DFT results

amorphous HfO$_2$-La$_2$O$_3$-ZrO$_2$ (molar ratio 72.2:18.3:9.5)
functional: r2SCAN+rVV10
remark: a learned potential made the glass
isochoric specific heat capacity from harmonic phonons at 100 K: 0.133 J/(g K)
isochoric specific heat capacity from harmonic phonons at 150 K: 0.194 J/(g K)
isochoric specific heat capacity from harmonic phonons at 200 K: 0.239 J/(g K)
isochoric specific heat capacity from harmonic phonons at 250 K: 0.272 J/(g K)
isochoric specific heat capacity from harmonic phonons at room temperature: 0.296 J/(g K)
isochoric specific heat capacity from harmonic phonons at 400 K: 0.325 J/(g K)

amorphous Si$_{0.95}$Sr$_{0.05}$O$_{0.82}$N$_{0.75}$
functional: r2SCAN+rVV10
remark: a learned potential made the glass
isochoric specific heat capacity from harmonic phonons at 500 K: 0.913 J/(g K)
isochoric specific heat capacity from harmonic phonons at 600 K: 0.977 J/(g K)

amorphous Fe68B27Ga5
functional: DFT-r2SCAN
remark: a learned potential made the glass
isochoric specific heat capacity from harmonic phonons at 500 K: 0.522 J/(g K)
isochoric specific heat capacity from harmonic phonons at 600 K: 0.534 J/(g K)

amorphous Si$_{0.7}$N$_{0.3}$ (2.320 g/cm3)
functional: r2SCAN+rVV10
remark: a learned potential made the glass
isochoric specific heat capacity from harmonic phonons at 500 K: 0.896 J/(g K)
isochoric specific heat capacity from harmonic phonons at 600 K: 0.935 J/(g K)

amorphous Mo$_{60}$Y$_{24}$Ti$_{16}$
functional: DFT-r2SCAN
remark: a learned potential made the glass
isochoric specific heat capacity from harmonic phonons at 100 K: 0.196 J/(g K)
isochoric specific heat capacity from harmonic phonons at 150 K: 0.239 J/(g K)
isochoric specific heat capacity from harmonic phonons at 200 K: 0.259 J/(g K)
isochoric specific heat capacity from harmonic phonons at 250 K: 0.269 J/(g K)
isochoric specific heat capacity from harmonic phonons at room temperature: 0.274 J/(g K)
isochoric specific heat capacity from harmonic phonons at 400 K: 0.280 J/(g K)

amorphous Ge$_{39}$Te$_{39}$As$_{22}$
functional: r2SCAN+rVV10
remark: a learned potential made the glass
isochoric specific heat capacity from harmonic phonons at 500 K: 0.260 J/(g K)
isochoric specific heat capacity from harmonic phonons at 600 K: 0.261 J/(g K)

amorphous Te$_{42}$S$_{39}$Ge$_{19}$
functional: r2SCAN+rVV10
remark: a learned potential made the glass; the alloy has partly unmixed
isochoric specific heat capacity from harmonic phonons at 500 K: 0.303 J/(g K)
isochoric specific heat capacity from harmonic phonons at 600 K: 0.306 J/(g K)

amorphous Hf0.93La0.07OxNy (N/(N+O) = 0.35)
functional: r2SCAN+rVV10
remark: a learned potential made the glass
isochoric specific heat capacity from harmonic phonons at 500 K: 0.296 J/(g K)
isochoric specific heat capacity from harmonic phonons at 600 K: 0.306 J/(g K)

amorphous Ge$_{45}$Se$_{26}$Ga$_{17}$Te$_{12}$
functional: r2SCAN+rVV10
remark: a learned potential made the glass
isochoric specific heat capacity from harmonic phonons at 500 K: 0.304 J/(g K)
isochoric specific heat capacity from harmonic phonons at 600 K: 0.306 J/(g K)

amorphous SiO$_2$-Li$_2$O-Al$_2$O$_3$ (molar ratio 70.1:19.5:10.4)
functional: r2SCAN+rVV10
remark: a learned potential made the glass
isochoric specific heat capacity from harmonic phonons at 100 K: 0.298 J/(g K)
isochoric specific heat capacity from harmonic phonons at 150 K: 0.480 J/(g K)
isochoric specific heat capacity from harmonic phonons at 200 K: 0.632 J/(g K)
isochoric specific heat capacity from harmonic phonons at 250 K: 0.756 J/(g K)
isochoric specific heat capacity from harmonic phonons at room temperature: 0.857 J/(g K)
isochoric specific heat capacity from harmonic phonons at 400 K: 1.01 J/(g K)

amorphous Ge30P10Se42Te18
functional: r2SCAN+rVV10
remark: a learned potential made the glass
isochoric specific heat capacity from harmonic phonons at 100 K: 0.209 J/(g K)
isochoric specific heat capacity from harmonic phonons at 150 K: 0.250 J/(g K)
isochoric specific heat capacity from harmonic phonons at 200 K: 0.271 J/(g K)
isochoric specific heat capacity from harmonic phonons at 250 K: 0.283 J/(g K)
isochoric specific heat capacity from harmonic phonons at room temperature: 0.290 J/(g K)
isochoric specific heat capacity from harmonic phonons at 400 K: 0.297 J/(g K)

amorphous Si$_{0.9}$Zr$_{0.1}$O$_{0.96}$N$_{0.69}$
functional: r2SCAN+rVV10
remark: a learned potential made the glass
isochoric specific heat capacity from harmonic phonons at 500 K: 0.872 J/(g K)
isochoric specific heat capacity from harmonic phonons at 600 K: 0.931 J/(g K)

amorphous HfO$_{0.94}$N$_{0.71}$
functional: r2SCAN+rVV10
remark: a learned potential made the glass
isochoric specific heat capacity from harmonic phonons at 500 K: 0.289 J/(g K)
isochoric specific heat capacity from harmonic phonons at 600 K: 0.299 J/(g K)

amorphous Ge27Se50Te23
functional: r2SCAN+rVV10
remark: a learned potential made the glass
isochoric specific heat capacity from harmonic phonons at 500 K: 0.277 J/(g K)
isochoric specific heat capacity from harmonic phonons at 600 K: 0.278 J/(g K)

amorphous B$_{46}$C$_{14}$Si$_{40}$ (2.492 g/cm3)
functional: r2SCAN+rVV10
remark: a learned potential made the glass
isochoric specific heat capacity from harmonic phonons at 100 K: 0.240 J/(g K)
isochoric specific heat capacity from harmonic phonons at 150 K: 0.437 J/(g K)
isochoric specific heat capacity from harmonic phonons at 200 K: 0.612 J/(g K)
isochoric specific heat capacity from harmonic phonons at 250 K: 0.758 J/(g K)
isochoric specific heat capacity from harmonic phonons at room temperature: 0.875 J/(g K)
isochoric specific heat capacity from harmonic phonons at 400 K: 1.04 J/(g K)

amorphous Ir$_{39}$Ti$_{33}$Zr$_{28}$
functional: DFT-r2SCAN
remark: a learned potential made the glass
isochoric specific heat capacity from harmonic phonons at 500 K: 0.210 J/(g K)
isochoric specific heat capacity from harmonic phonons at 600 K: 0.211 J/(g K)